DFT results

| Compound | Symmetry | Case | Method | Remark | Result |
|---|---|---|---|---|---|
| Ba2AlNbO6 | Fm-3m, cubic | temperature: 300, grain: 20 | Boltzmann equation in r2SCAN | - | directionally averaged lattice thermal conductivity κ_L at room temperature from the r2SCAN phonon BTE 8.66 W/m-K; r2SCAN BTE phonon thermal conductivity κ_ph in the direction of poorest heat conduction at room temperature 8.66 W/m-K; ratio of maximum to minimum directional lattice thermal conductivity at room temperature from the Boltzmann transport equation with the r2SCAN functional 1.00; ⟨Γ/ω⟩ (phonon BTE, r2SCAN, 300 K) 1.94 %; fraction of the phonon thermal conductivity carried by interband tunneling at room temperature (r2SCAN BTE) 5.80 %; average lattice thermal conductivity at room temperature for a grain size of 20 nm (r2SCAN) 3.7 W/m-K |
| La3NiIr2P3 | I41md | - | revTPSS | - | ρ_calc 8.92 g/cc; electronic DOS g(E_F) 0.42 per eV per atom |
| MgHf3S6 | C2/m | compare: mixture | BEEF-vdW against the same mixture relaxed again | - | BEEF-vdW energy relative to the mixture of competing phases 20 meV atom⁻¹ |
| Sn2GeRuS4 | P1, triclinic | - | r2SCAN meta-GGA | - | compression modulus 68 GPa |
| Zn2I5Cl | P21/m, monoclinic | - | r2SCANh | - | optical dielectric constant 3.85; lowest optical phonon frequency at Γ 8 cm-1; maximum phonon frequency ω_max at Γ (with NAC) 299 cm-1 |
| CoBe4 | I4/m, tetragonal | - | r2SCAN meta-GGA | - | formation enthalpy -0.2 eV per atom |
| Co4Sn6Te3S3 | P-1, triclinic | ISPIN = 1 | r2SCAN meta-GGA | - | formation enthalpy -0.3 eV per atom |
| Cd2Ni2SnSbO8 | P2/m, monoclinic | - | r2SCAN meta-GGA | - | volume 13 Å³/atom |
| AlRe3O12 | R3 | (10-11) surface | r2SCAN meta-GGA | may be polar | surface formation energy 0.4 J/m² |
| CsGaBr4 | Pnma, orthorhombic | - | DD-r2SCANH with spin-orbit coupling | - | calculated band gap 6.5 eV |
| MgCu5Cd4 | P4/m, tetragonal | (100) face | r2SCAN meta-GGA | - | surface formation energy 1.1 J/m² |
| Zr6Co16As7 | Fm-3m | - | a learned potential, quasi-harmonic to first order, on a structure that the potential relaxed and DFT didn't | - | linear thermal expansion coefficient α_c at room temperature calculated with a machine learning interatomic potential 10.6 ppm/°C |